[r²SCAN] AgAlSSe (I212121): hole conductivity effective mass (directional harmonic mean) = 1.046 m_e
[N12-SX] RbO2Cl (Cmcm), +0.5% biaxial strain in the (001) plane: computed energy gap = 4.40 eV
[r2SCAN+D4] AgAuZnCl4 (I-4): hole conductivity effective mass (directional harmonic mean) = 3.298 m_e, max. Γ phonon freq. (computed cell) = 284.1 cm^-1
[vdW-DF2] LaRu2Si2N (I4/mmm): density of states within about 0.4 eV of the Fermi energy = 0.367 states/eV per atom
[r2SCAN+rVV10] Hf2SSe2Te (P3m1): lowest optical-branch frequency at the BZ center (negative for an imaginary mode) = 17.76 cm^-1
[SCAN+rVV10] TaReS3Te (P3m1): E_f = -0.64 eV per atom
[PBEsol] SrCaAuAg (F-43m): mean atomic volume = 25.4 Å³ per atom
[HSE06] In2MnHgF6 (Fm-3m): electron effective mass = 1.41 m_e
[RS-DDH] CsIrSe2 (P-3m1), on the lattice of CsIrS2: computed energy gap = 1.69 eV
[TASK] CaAlGaTe4 (Ama2): electron effective mass = 0.31 m_e
[PBEsol] Ca2Pt3Cu (R-3m): elastic stiffness c33 = 212.6 GPa, elastic stiffness c44 = 44.02 GPa, free-carrier plasma energy averaged over all directions = 4.327 eV, ab-plane unscreened plasma frequency = 4.406 eV, bare c-axis plasma frequency ωp,c = 4.163 eV, orientation-averaged ρλ product = 13.54 10⁻¹⁶ Ω m²
[r²SCAN] HfAu (P4/nmm): lowest optical-branch frequency at the BZ center (negative for an imaginary mode) = 94.29 cm^-1
[HSE06+D3(BJ)] PbMnBr2I2 (C2/m): electron effective mass = 0.51 m_e
[PET-OMat-S (machine-learned potential)] Rh3Cu6InSn2 (C2/m), +4.5% shear strain between [010] and [100] (remark: without LO-TO splitting): maximum zone-center phonon frequency (no LO-TO splitting) = 234 cm^-1
[LDA] ZnGeIn4O8 (R3m): E_f = -1.60 eV per atom
[LDA (VWN)] Mo2GaC (R3m): density of states within about 0.2 eV of the Fermi energy = 0.542 states/eV per atom, mean Fermi velocity ⟨vF⟩ = 4.416 10⁵ m/s